Computed values

With r2SCAN+rVV10, we obtain for BaErAgSe3 (space group Cmcm) a bulk modulus of 52 GPa.
Calculations on Mg3CdBr8 (space group R-3m) with r2SCAN + spin-orbit coupling yield a valence spin splitting of 0.00 meV, a valence spin splitting coefficient α of 0.00 eV Å, a conduction spin splitting of 0.00 meV and a conduction spin splitting coefficient α of 0.00 eV Å.
With DFT-r2SCAN, we obtain for CrNi5 (space group P-62m) a mean Bader basin volume (Cr) of 9.8 Å³.
Calculations on MnPtGa (space group P-6m2) with DFT-r2SCAN yield an electrons per atom (filled shells, Mn 3d) of 5.5, a band centre from the Fermi level (filled shells, Mn 3d) of -3.26 eV, an electrons per atom (filled shells, Pt 5d) of 9.0, a band centre from the Fermi level (filled shells, Pt 5d) of -3.92 eV, an electrons per atom (filled shells, Ga 4s) of 1.3 and a band centre from the Fermi level (filled shells, Ga 4s) of -7.23 eV.
Calculations on Ra3CdSi2O8 (space group P-3m1) with DFT-r2SCAN yield a volume of 15.9 Å³ per atom.
With DFT-r2SCAN, we obtain for Ba2Pd6PtSb (space group C2/m) a states at Fermi level with spin-orbit coupling of 0.42 per eV per atom.
With DFT-r2SCAN, we obtain for La2PtAu2 (space group C2/m) a formation energy of -1.01 eV per atom.
With DFT-r2SCAN, we obtain for LaScCo10 (space group Pmmm) a site moments (La) of -0.27 μB and a site moments (Sc) of -0.34 μB.
Calculations on K2Mg3Br8 (space group C2/m) with r2SCAN+rVV10 yield a nearest neighbours (Mg–Br) of 2.63 Å and a nearest neighbours (K–Br) of 3.19 Å.
With r2SCAN+rVV10, we obtain for InSn2Se4 (space group I-42d) a calculated band gap of 0.00 eV.
Calculations on CsAg2SnCl8 (space group P-1) with r2SCAN+rVV10 yield a magnetic moment of 0.00 μB per atom.
With r2SCAN+rVV10, we obtain for MnHfSe3 (space group Ama2) an energy above hull of 92 meV/atom, a cohesive energy of 4.86 eV/atom, a density of 6.54 g/cm³ and a formation energy with spin-orbit coupling of -1.205 eV/atom.
Calculations on V4FePt5 (space group P4/mmm) with DFT-r2SCAN (remark: metallic, and in good metals electrons carry most of the heat) yield a bulk over shear modulus of 1.82, a longitudinal sound speed of 5.46 km/s, a transverse sound speed of 3.07 km/s, a mean sound speed of 3.42 km/s, a Debye temperature of 423 K and a minimum lattice thermal conductivity of 1.1 W/(m K).
With DFT-r2SCAN, we obtain for Ta3Mn3C (space group I41md) a magnetisation of 0.27 T and a spin polarisation at Fermi level of 8 %.
With DFT-r2SCAN, we obtain for NiPd3Au2 (space group Cmmm) a mean Bader basin volume (Ni) of 11.1 Å³, a mean Bader basin volume (Pd) of 15.2 Å³ and a mean Bader basin volume (Au) of 17.2 Å³.
Calculations on Ti3CAs (space group Cmcm) with DFT-r2SCAN yield a field gradient Vzz (C) of -0.39 ×10²¹ V/m², a field gradient's asymmetry (C) of 0.33, a field gradient Vzz (As) of -4.04 ×10²¹ V/m², a field gradient's asymmetry (As) of 0.47, a quadrupole coupling size (As) of 30.4 MHz and a highest NQR line (As) of 15.7 MHz.